[r²SCAN] Sc3Rh2Ga9 (space group Immm): ħω_p (r²SCAN) = 3.13 eV, electrical resistivity of a square nanowire 8 nm wide at 300 K (r2SCAN) = 58.6 μΩ cm, phonon contribution to the resistivity at 77 K (Ziman formula, r2SCAN meta-GGA) = 6.78 μΩ cm, τ_Drude (300 K, r2SCAN) = 11.7 fs, temperature coefficient of the phonon-limited resistivity at 300 K = 0.361 % per K, resistivity anisotropy ρ_max/ρ_min (r2SCAN) = 1.87
[r²SCAN] Sc6Se5 (space group C2/m): ħω_p (r²SCAN) = 2.28 eV, electrical resistivity of a square nanowire 8 nm wide at 300 K (r2SCAN) = 142.2 μΩ cm, phonon contribution to the resistivity at 77 K (Ziman formula, r2SCAN meta-GGA) = 19.61 μΩ cm, τ_Drude (300 K, r2SCAN) = 8.2 fs, phonon-limited (1/ρ)(dρ/dT) at T = 300 K from r2SCAN = 0.358 % per K, ratio of the largest to the smallest principal resistivity = 1.15
[r²SCAN] Ti8C5 (space group R-3m): ħω_p (r²SCAN) = 1.92 eV, electrical resistivity of a square nanowire 8 nm wide at 300 K (r2SCAN) = 78.7 μΩ cm, phonon contribution to the resistivity at 77 K (Ziman formula, r2SCAN meta-GGA) = 2.32 μΩ cm, τ_Drude (300 K, r2SCAN) = 30.5 fs, phonon-limited (1/ρ)(dρ/dT) at T = 300 K from r2SCAN = 0.477 % per K, resistivity anisotropy ρ_max/ρ_min (r2SCAN) = 1.23
[the bands' velocities (r2SCAN, with PBEsol's spin-orbit correction)] CaRhSn2 (space group Cmcm): ħω_p (r²SCAN) = 4.10 eV
[r²SCAN] beta-Ta (space group P4_2/mnm): ħω_p (r²SCAN) = 1.86 eV, electrical resistivity of a square nanowire 8 nm wide at 300 K (r2SCAN) = 194.2 μΩ cm, phonon contribution to the resistivity at 77 K (Ziman formula, r2SCAN meta-GGA) = 37.74 μΩ cm, τ_Drude (300 K, r2SCAN) = 7.1 fs, phonon-limited (1/ρ)(dρ/dT) at T = 300 K from r2SCAN = 0.349 % per K, ratio of the largest to the smallest principal resistivity = 1.30 [experiment: Ta (Im-3m): plasma energy = 6.2 eV]
[the bands' velocities (r2SCAN, with PBEsol's spin-orbit correction)] Hf3CN2 (space group Immm): ħω_p (r²SCAN) = 7.15 eV
[the bands' velocities (r2SCAN, with PBEsol's spin-orbit correction)] Ta5N6 (space group P6_3/mcm): ħω_p (r²SCAN) = 2.92 eV
[r²SCAN] Sr2Pd3Sn5 (space group Ibam): ħω_p (r²SCAN) = 3.55 eV, electrical resistivity of a square nanowire 8 nm wide at 300 K (r2SCAN) = 55.8 μΩ cm, phonon contribution to the resistivity at 77 K (Ziman formula, r2SCAN meta-GGA) = 8.13 μΩ cm, τ_Drude (300 K, r2SCAN) = 10.0 fs, phonon-limited (1/ρ)(dρ/dT) at T = 300 K from r2SCAN = 0.344 % per K, ratio of the largest to the smallest principal resistivity = 1.33
[r²SCAN] Sr3Mg3Hg8 (space group Immm): ħω_p (r²SCAN) = 3.77 eV, electrical resistivity of a square nanowire 8 nm wide at 300 K (r2SCAN) = 52.8 μΩ cm, phonon contribution to the resistivity at 77 K (Ziman formula, r2SCAN meta-GGA) = 9.81 μΩ cm, τ_Drude (300 K, r2SCAN) = 7.9 fs, phonon-limited (1/ρ)(dρ/dT) at T = 300 K from r2SCAN = 0.341 % per K, ratio of the largest to the smallest principal resistivity = 1.50
[the bands' velocities (r2SCAN, with PBEsol's spin-orbit correction)] Ag2CuAsTe4 (space group I-42m): ħω_p (r²SCAN) = 1.79 eV
[r²SCAN] Ca4Cu (space group C2/m): ħω_p (r²SCAN) = 3.13 eV, electrical resistivity of a square nanowire 8 nm wide at 300 K (r2SCAN) = 44.1 μΩ cm, phonon contribution to the resistivity at 77 K (Ziman formula, r2SCAN meta-GGA) = 4.51 μΩ cm, τ_Drude (300 K, r2SCAN) = 22.7 fs, phonon-limited (1/ρ)(dρ/dT) at T = 300 K from r2SCAN = 0.345 % per K, resistivity anisotropy ρ_max/ρ_min (r2SCAN) = 1.25
[r²SCAN] Ti4NbN4 (space group I4/m): ħω_p (r²SCAN) = 3.73 eV, electrical resistivity of a square nanowire 8 nm wide at 300 K (r2SCAN) = 44.9 μΩ cm, phonon contribution to the resistivity at 77 K (Ziman formula, r2SCAN meta-GGA) = 2.81 μΩ cm, τ_Drude (300 K, r2SCAN) = 9.1 fs, phonon-limited (1/ρ)(dρ/dT) at T = 300 K from r2SCAN = 0.451 % per K, resistivity anisotropy ρ_max/ρ_min (r2SCAN) = 2.02
[r²SCAN] Sc2Cu3Al5 (space group Cmc2_1): ħω_p (r²SCAN) = 3.54 eV, electrical resistivity of a square nanowire 8 nm wide at 300 K (r2SCAN) = 25.2 μΩ cm, phonon contribution to the resistivity at 77 K (Ziman formula, r2SCAN meta-GGA) = 3.60 μΩ cm, τ_Drude (300 K, r2SCAN) = 13.7 fs, phonon-limited (1/ρ)(dρ/dT) at T = 300 K from r2SCAN = 0.381 % per K, resistivity anisotropy ρ_max/ρ_min (r2SCAN) = 5.74
[r²SCAN] Er6BeS5 (space group C2/m): ħω_p (r²SCAN) = 3.67 eV, electrical resistivity of a square nanowire 8 nm wide at 300 K (r2SCAN) = 53.1 μΩ cm, ρph(77 K) from Ziman's resistivity formula = 4.22 μΩ cm, τ_Drude (300 K, r2SCAN) = 13.4 fs, phonon-limited (1/ρ)(dρ/dT) at T = 300 K from r2SCAN = 0.380 % per K, resistivity anisotropy ρ_max/ρ_min (r2SCAN) = 1.05
[r²SCAN] Tb3Dy2Te6 (space group C2/m): ħω_p (r²SCAN) = 3.87 eV, electrical resistivity of a square nanowire 8 nm wide at 300 K (r2SCAN) = 62.8 μΩ cm, phonon contribution to the resistivity at 77 K (Ziman formula, r2SCAN meta-GGA) = 8.79 μΩ cm, τ_Drude (300 K, r2SCAN) = 8.0 fs, phonon-limited (1/ρ)(dρ/dT) at T = 300 K from r2SCAN = 0.343 % per K, resistivity anisotropy ρ_max/ρ_min (r2SCAN) = 1.39
[r²SCAN] WMo4 (space group C2/m): ħω_p (r²SCAN) = 8.05 eV, electrical resistivity of a square nanowire 8 nm wide at 300 K (r2SCAN) = 12.3 μΩ cm, phonon contribution to the resistivity at 77 K (Ziman formula, r2SCAN meta-GGA) = 0.64 μΩ cm, τ_Drude (300 K, r2SCAN) = 13.0 fs, phonon-limited (1/ρ)(dρ/dT) at T = 300 K from r2SCAN = 0.380 % per K, resistivity anisotropy ρ_max/ρ_min (r2SCAN) = 1.10